Computed values

Within r²SCAN+U, Cd1 Mn7 O24 Y8 [P-1, No. 2] is found to have a largest atomic magnetic moment of 3.36 μB, a μ0M of 0.68 T and a magnetic energy difference ΔE = E_other − EFM (lowest-energy other order) of 6 meV per magnetic atom.
Cu1 O6 Ti1 V1 [P2_1, No. 4] was studied in DFT-r2SCAN, where its largest atomic magnetic moment equals 0.91 μB, its μ0M equals 0.00 T and its magnetic energy difference ΔE = E_other − EFM (lowest-energy other order) equals -83.9 meV per magnetic atom.
Within r²SCAN+U, PdTa12Mo11O48 [Fmmm] is found to have a largest atomic magnetic moment of 1.74 μB, a μ0M of 0.00 T and a magnetic energy difference ΔE = E_other − EFM (lowest-energy other order) of -50 meV per magnetic atom.
Within DFT-HSE06, Gd1 Na1 Ni1 O6 W1 [P2_1, No. 4] is found to have a largest atomic magnetic moment of 6.87 μB, a μ0M of 0.00 T and a magnetic energy difference ΔE = E_other − EFM (lowest-energy other order) of -3 meV per magnetic atom.
Within DFT-r2SCAN, Be4 Co1 Ir3 [Im-3m, No. 229] is found to have a largest atomic magnetic moment of 1.38 μB, a μ0M of 0.00 T, a magnitude of the spin polarization at the Fermi level of 0.00 % and a magnetic energy difference ΔE = E_other − EFM (lowest-energy other order) of -98 meV per magnetic atom.
Within DFT-r2SCAN, Ba1 O2 Sc1 [P4/nmm, No. 129] (remark: the magnetic order is undecided) is found to have a largest atomic magnetic moment of 0.17 μB, a μ0M of 0.14 T and a magnitude of the spin polarization at the Fermi level of 36 %.
Within DFT-r2SCAN, N9 Nb8 O7 [P1, No. 1] (remark: the magnetic order is undecided) is found to have a largest atomic magnetic moment of 0.57 μB and a μ0M of 0.05 T.
Within r²SCAN+rVV10, Nb4Sb3Se4S4 [P-1] (remark: the magnetic order is undecided) is found to have a largest atomic magnetic moment of 0.38 μB, a μ0M of 0.09 T, a magnitude of the spin polarization at the Fermi level of 68 % and a magnetic energy difference ΔE = E_other − EFM (lowest-energy other order) of 0.0 meV per magnetic atom.